First-principles data

crystal; space group; case; method; remark; result
Hf3VO8; R-3m; -; TASK; -; magnetic moment per atom 0.08 Bohr magnetons per atom
beta-zirconium nitride bromide; -; -; HSE06+D3(BJ); -; calculated smallest direct gap 3.083 eV
tetragonal Mg6CdAl; #123; -; PET-OMAD-S (machine-learned potential); -; heat of formation -0.03 eV/atom
monoclinic Sr4Al2Ge2BiAs; #6; -; hybrid DFT (HSE06); -; calculated band gap 0.00 eV
tetragonal MoWO6; #99; -3% (001) biaxial strain; DFT (r2SCAN); without LO-TO splitting; maximum zone-center phonon frequency (no LO-TO splitting) 1110 cm-1
triclinic Mg2MnN3; #2; -; DFT (r2SCAN); doubtful; effective mass of electrons 3.83 m_e
stannite Cu2HgSnSe4; I-42m; -2% biaxial strain in the (001) plane; DFT (PBEsol); -; "ΔE vs. the undeformed cell 3.804 meV/atom; avg. in-plane stress (+ = tension) -1.229 GPa"
Mo3PtS4Te4; P2/m; -; DFT (LDA); -; DOS near EF (about ±0.4 eV) 0.437 states/eV per atom
tetragonal NaBaAgGeS4; #82; -; SCAN+rVV10; -; heat of formation -1.20 eV/atom
trigonal Ga4NP2Sb; #156; -; hybrid DFT (HSE06); doubtful: it includes the strain energy of another functional's geometry; heat of formation -0.14 eV/atom
cubic Mg2Ta2O7; #227; -; DFT (r2SCAN); -; calculated band gap 3.46 eV
monoclinic NiAgAl3; #8; -; rev-vdW-DF2; -; DOS near EF (about ±0.2 eV) 0.305 states/eV per atom
trigonal SrNiPdSi; #164; -; PET-OMat-S (machine-learned potential); -; "Hill shear modulus 23.63 GPa; VRH Young's modulus 63.78 GPa; total energy with respect to the R3m structure 1.10 meV/atom; νH 0.350; polycrystalline longitudinal sound velocity 4.191 km s⁻¹; transverse sound velocity vt of the polycrystalline aggregate 2.015 km s⁻¹"
rhombohedral Hf4SiC5; #160; -; r2SCAN+rVV10; -; mean atomic volume 14.6 Å^3/atom
rhombohedral CuInSn2O6; #146; [0001] axis strained uniaxially by -3%; MVS; -; calculated band gap 0.00 eV
PdPtB; P2/m; +2.25% biaxial strain in the (001) plane; DFT (r2SCAN); -; "DOS near EF (about ±0.2 eV) 0.272 states/eV per atom; ΔE vs. the undeformed cell 6.799 meV/atom; avg. in-plane stress (+ = tension) 3.325 GPa"